First-principles data

crystal & space group & system & functional & remark & result \\
\hline
amorphous Al2O3 surface with F at an areal density of 7.2 atoms/nm² & - & Cl atom (bonded to Ti, and to Al of the surface; Cl-Ti 2.37 Å, Cl-surface Al 2.51 Å) of intact adsorbed TiCl4, coverage 0.90 per nm² & r2SCAN ΔSCF on r2SCAN+rVV10 geometries & not checked against measurements; one small patch, and a learned potential made the glass; the surface is metastable, as it has a lower form; partly dissociated, with a bond stretched by over 18%; a bond of the surface opens & Cl 2p3/2 binding energy minus that of Cl bonded to Ti in gaseous TiCl4 -0.92 eV; initial-state contribution to the Cl 2p3/2 core-level shift relative to Cl bonded to Ti in gas-phase TiCl4 -0.11 eV; final-state contribution to the Cl 2p3/2 core-level shift relative to Cl bonded to Ti in gas-phase TiCl4 -0.81 eV \\
amorphous mixed oxide of indium, gallium and zinc in the atomic proportions 3:1:1 & - & In atom (bonded to 5 O at 2.09 to 2.30 Å), defect-free, quenched sample 3 & DFT-r2SCAN & such values missed their lab check, which had only other elements; a learned potential made the glass & ¹¹⁵In quadrupole coupling C_Q (eQV_zz/h) 128 MHz; asymmetry parameter of the nuclear quadrupole interaction 0.45 \\
XeF2 adsorbed on bare θ-TaN(0001), ending in Ta & - & coverage 1.12 per nm², reacted: split into Xe (on Ta) and 2 × F (on Ta), 2 Xe-F bonds opened & r2SCAN+rVV10 & the surface is metastable, as it has a lower form & min. d(Xe–Ta), adsorbate Xe to surface Ta 3.50 angstrom; min. d(F–Ta), adsorbate F to surface Ta 2.18 angstrom \\
S* on Ni/Si-terminated NiSi(111) & - & axes b < a < c, 1.3 S atoms/nm², most stable site & BEEF-vdW on rescaled rev-vdW-DF2 geometries & the same calculation in rev-vdW-DF2 missed its lab check on pure metals & reaction energy for H2S(g) → S(ads) + H2(g) (negative if exothermic) -1.23 eV \\
reaction Rh(cod)(Cp)* + O* → Rh(cyclo[CH2CH2CHCHCH2CHCHCH])(Cp)* + OH* on Rh(211) & - & cod: 1,5-cyclooctadiene & r2SCAN+rVV10//rev-vdW-DF2 & the same calculation in rev-vdW-DF2 missed its lab check; the slab's lower magnetic state isn't used & E_TS − E_IS, with the reactants adsorbed separately as the initial state 1.27 eV \\
aniline adsorbed on a free monolayer of MoS2, with one top S in 16 missing & - & coverage 0.72 per nm², intact & r2SCAN+rVV10 & - & net charge of the adsorbed species by Bader partitioning 0.07 e; adsorption-induced change in vacuum level, ΔE_vac 0.00 eV \\
gas-phase ion-pair formation e⁻ + Hf(iPr)Cl3 → HfCl3⁻ + iPr⁺ + e⁻ & - & - & PBE0-D3(BJ)//ωB97X-D3(BJ) & not checked against measurements & 0 K thermochemical limit for the reaction 9.10 eV \\
w-GaN:(Zn,O) with Zn substituting 8.33% of cations and O substituting 8.33% of anions & - & stress-free, one quasi-random Ga44Zn4N44O4 cell & r2SCAN+rVV10 & - & effective coordination number of O 3.8; average bond length of O 1.995 angstrom \\
periclase (MgO) & - & complex of Na substituting for Mg and a missing O atom, in its lowest form at each charge & DFT-r2SCAN & not checked against measurements & ΔV_rel (q = -1, E_F = E_V) 7.4 Å³; relaxation volume at charge -1, Fermi level at the bottom of the conduction band -2.4 Å³; lower bound over defect orientations of the formation energy change per unit tensile biaxial strain in the (001) plane, charge -1, Fermi level at VBM -131 meV/%; max. slope of formation energy vs. (001) biaxial tensile strain across orientational variants of the defect, q = -1, E_F = VBM -94 meV/%; strain sensitivity of the defect formation energy under [110] uniaxial tensile stress, signed minimum over orientations (q = -1, Fermi level at VBM) -62 meV/%; maximum strain derivative of the defect formation energy over orientations, uniaxial tension along [110], charge state -1, Fermi level at the VBM -45 meV/% \\
atomic O adsorbed on diamond(111), with one H on each top C atom & - & coverage 1.14 per nm² & RPBE-D3//r2SCAN+rVV10 & not checked against measurements; the gap nearly closes, so it's sensitive to the cell and method; at best metastable, as a reacted form is lower in r2SCAN+rVV10 & E_ads (negative for stable adsorption) -0.60 eV; adsorption energy referenced to half a gas-phase O2 molecule 2.30 eV \\
normal Ga-O bond near the interface of a-Al2O3 on a-InGa3Zn2O8 & - & 1.3 Å into the amorphous Al2O3 from interface 1, total charge 0, reaction: among the atoms of Ga-O + H2, a step that breaks H-H and forms O-H and Al-H & DFT-r2SCAN & one path at one site in one model; a more direct path may be much lower; a higher saddle may be missing; not checked against measurements & E_TS − E(site⁰) − E(H2, gas) 2.51 eV \\
reaction 2 NH* → NH2* + N* on Mo/N-terminated β-Mo2N(001) & - & - & harmonic transition-state theory on optB88-vdW//rev-vdW-DF2 & the same calculation in rev-vdW-DF2 missed its lab check on barriers; a much lower path may exist & log10 of the forward rate coefficient in s⁻¹ per surface site at 200 °C, for unit coverages of the reactants -9.0; log10 of the forward rate coefficient in s⁻¹ per surface site at 300 °C, for unit coverages of the reactants -5.2; log10 of the forward rate coefficient in s⁻¹ per surface site at 400 °C, for unit coverages of the reactants -2.5; common logarithm of the rate constant of the back reaction in s⁻¹ per site, at 300 °C and unit coverages -3.1 \\
Si DB backed by three Si atoms near the Si(001)/HfSiO4 interface & - & 0.6 Å into the Si from interface 1, the upper (001) face of Si against HfSiO4, total charge 0, reaction: Si• + HF → Si-F + H & r2SCAN+rVV10 & one path at one site in one model; the released atom ends up bonded, not free; more than one step, with one saddle converged; not checked against measurements & forward barrier height 1.28 eV; reverse energy barrier 0.51 eV \\
amorphous In-Ga-Zn oxide (In:Ga:Zn = 1:3:2) & - & In atom (neighbours O at 2.04, 2.08, 2.08, 2.24 and 2.25 Å; nearest metal Ga at 3.06 Å; 5.02 Å from the defect) at an O vacancy (charge +1; the missing O was bonded to 3 Ga; nearest metals Ga at 1.7 Å, Ga at 1.8 Å, Ga at 1.9 Å, Zn at 3.5 Å and Zn at 3.5 Å) & DFT-r2SCAN & a learned potential made the glass; this form is never the stable one in HSE06 & local s spin magnetization inside the PAW sphere 0.002 electrons; p-electron spin moment of the atom within its PAW sphere 0.001 electrons; local d spin magnetization in the PAW sphere 0.001 electrons \\
OH-terminated m-HfO2(-111) (terminal OH: 2.3 nm⁻², bridging OH: 2.3 nm⁻²) & - & N atom (bonded to H and 2 Si, and to Hf of the surface; donating an H bond to O) of intact adsorbed SiMe3(NHSiMe3), coverage 0.76 per nm² & r2SCAN on r2SCAN+rVV10 geometries & - & Q_Bader of N (ground state) -1.97 e; Q_Bader of N (final state, incl. core-hole charge) -1.58 e; change in adsorbate Bader electron population from the ground state to the core-hole state (overestimates electron transfer) 0.18 \\
α-AlF3(01-12) with one extra AlF3 formula unit & - & reaction Al* + 3 F* + TMEDA(g) → AlF3(TMEDA)(g) (TMEDA = tetramethylethylenediamine) at the added Al atom (originally bonded to 5 F), 1.92 nm² cell & ωB97M-V//r2SCAN+rVV10 & not checked against measurements & overall reaction energy per removed atom 1.08 eV \\
pristine amorphous InGaZnO4 surface & - & etch step *In + *OH + HBr(g) → *In-Br + H2O(g) (HBr turning OH into H2O, with its Br going to In; once the site has reacted with 1 HBr), 1.16 nm² cell & HSE06-D3(BJ)//r2SCAN+rVV10 & not checked against measurements; one patch of a glass that a learned potential made; other bonds change too; the reference surface relaxed to a lower form & ΔE_rxn (separated reactants → separated products) -0.46 eV; ΔE from separated reactants to adsorbed products, prior to desorption -1.69 eV; desorption energy of the volatile product 1.24 eV \\
alpha-quartz SiO2 & P3221 & complex of N substituting for O and interstitial Cu, in its lowest form at each charge & DFT-HSE06 & the supercell may bias an open shell's anisotropy; not checked against measurements & change in formation energy per unit tensile biaxial strain in the (001) plane for charge state +1 with the Fermi level at the valence band maximum -67 meV/%; strain sensitivity of the defect formation energy under [100] uniaxial tensile stress, signed minimum over orientations (q = +1, Fermi level at VBM) -39 meV/%; maximum strain derivative of the defect formation energy over orientations, uniaxial tension along [100], charge state +1, Fermi level at the VBM -24 meV/% \\
OH on Se's site in free-standing monolayer 1T-ZrSe2 & - & - & rev-vdW-DF2 & depends on the cell's size; not checked against measurements & formation energy when neutral (from O2 gas, H2 gas and solid Se) -2.30 eV \\
diamond-cubic Ge & Fd-3m & Cd on Ge's site & DD-RSH-CAM & a further charge may be stable; this method missed its lab check & highest thermodynamically stable charge state 0.00 e \\
Hf-site Ti near the a-HfO2/a-SiO2 interface & - & 0.4 Å into the amorphous HfO2 from interface 2, at a site bonded to 7 O & DFT-HSE06 & one site in one model; shallow levels aren't counted; includes a wider rearrangement of the stack & stable defect charge at E_F − E_V = 0, with E_V that of a-HfO2 0.00 e; stable charge q with the Fermi energy at the amorphous HfO2 conduction-band edge -4 e \\
Pt & Fm-3m & free-standing 1.11 nm thick (110) film, 8 atomic layers & DFT-PBEsol & this method missed its lab check on elements' work functions & workfunction ϕ 5.40 eV \\
freestanding (100)-oriented HfO2 thin film 6 cation layers thick, cut from the ferroelectric orthorhombic Pca2_1 phase & - & polar axis c, 1×2 cell, bare, doped with 2 Al for Hf and 1 O vacancy per 51 Å² cell, dopants in the outermost cation layer & PBEsol on r2SCAN+rVV10 geometries & the same calculation in r2SCAN+rVV10 missed its lab check; the doped film is only metastable; the doped film is only metastable with the dopants in the middle & energy of segregation from the centre of the film (negative if exothermic) -1.147 eV per Al \\
amorphous ternary oxide containing indium and zinc in a mole ratio of 1 to 1 & - & O atom (bonded to 1 In and 3 Zn at 1.95 to 2.17 Å), defect-free, quenched sample 3 & r2SCAN with semicore states & such values missed their lab check; a learned potential made the glass & ¹⁷O quadrupole coupling C_Q (eQV_zz/h) -3.03 MHz \\
lone Ru adatom on a single pseudomorphic Ru layer supported on Ta(110) & - & - & RPBE & the same calculation in r2SCAN+rVV10 missed its lab check on metal adatoms; the adatom is partly embedded, or the surface buckles under it; the clean slab's structure differs between functionals; the added element's arrangement is assumed & adsorption energy relative to the free atom (negative = bound) -5.441 eV \\
HfO2 (polar orthorhombic Pca2₁) doped with Ba on 3.12% of the cation sublattice and charge-balanced by vacancies on 1.56% of O sites & - & (111) film at -3% biaxial strain, one quasi-random Hf31BaO63 cell, uniform polarization reversal through the tetragonal structure & r2SCAN+rVV10 & this method missed its lab check; the tetragonal structure is no minimum here, so the path may pass by others; real films switch at far lower fields & intrinsic coercive field for forward switching, from the steepest slope of the energy path 26.7 MV/cm; intrinsic coercive field from the maximum slope of the switching path, backward 16.0 MV/cm \\
4H-SiC & - & interstitial H, 4H polytype, charge 0, spin 1/2, about C3v symmetry, nucleus: Si with 4 C at 1.88 to 1.89 Å, 2.48 Å from the atom with the most spin, mean of 3 alike & DD-PBE0 on HSE06 geometries & this charge is never the stable one; the isotropic part lacks core polarization & ²⁹Si a_iso -15.6 MHz; b(²⁹Si) (A∥ = a + 2b) -1.31 MHz \\
gas-phase reaction V(NMe2)4 → V(NMe2)3 + NMe2 & - & - & a collision-limit estimate on ωB97M-V//PBE0-D3(BJ) & not checked against measurements & maximum possible log10 k∞ at 200 °C, k∞ in s⁻¹ -10.1; maximum possible log10 k∞ at 300 °C, k∞ in s⁻¹ -4.8; maximum possible log10 k∞ at 400 °C, k∞ in s⁻¹ -1.0 \\
Si(nPr)Cl3 adsorbed on bare Cu2O(111) & - & coverage 0.81 per nm², intact & HSE06-D3//r2SCAN+rVV10 & not checked against measurements; at best metastable, as a reacted form is lower in r2SCAN+rVV10 & E_ads (negative for stable adsorption) -1.39 eV \\
second transition state in the aqueous cleavage of the Ge-S bond of Ge(OH)3-SGeH3 (a cluster model of sulfur-passivated germanium) by HF & - & 3 further explicit waters, etchant at 1 mol/L, associative path; at this point: Ge-S breaks and 2 H transfers & B3LYP-D4/C-PCM & - & interatomic distance r(Ge-S) for the bond to the departing group 2.515 angstrom; absolute value of the imaginary frequency 735 1/cm \\
pseudomorphic Ta film on Al(100) & - & 2 monolayers & r2SCAN+rVV10 & - & electronic work function (EWF) 5.07 eV; shortest bond from the contact layer to a substrate Al atom 2.86 angstrom; absolute Hirshfeld spin moment per atom of the top layer 0.00 μ_B; d-band center (ε_d) of the topmost layer relative to E_F 1.06 eV \\
reaction between surface-bound Si3H8 and one chlorine adatom that leaves SiH3SiH2SiH2 and HCl adsorbed on the Si-terminated (10-11) face of hexagonal MoSi2 & - & - & harmonic transition-state theory on RPBE//rev-vdW-DF2 & a bond is so stretched that an adsorbate may be little more than its pieces; a lower path, on which other bonds change too, may exist & common logarithm of the rate constant of the back reaction in s⁻¹ per site, at 300 °C and unit coverages 1.5 \\